[transition-state theory on RPBE with r2SCAN+rVV10's prefactor] lone Ir ad-atom on Ta(110) (remark: the same calculation in r2SCAN+rVV10 missed its lab check on barriers): site-to-site jump frequency per path along the easiest direction at 25 °C = 0.28 s⁻¹, site-to-site jump frequency per path along the easiest direction at 100 °C = 96 s⁻¹, site-to-site jump frequency per path along the easiest direction at 250 °C = 75000 s⁻¹, site-to-site jump frequency per path along the easiest direction at 400 °C = 3e+06 s⁻¹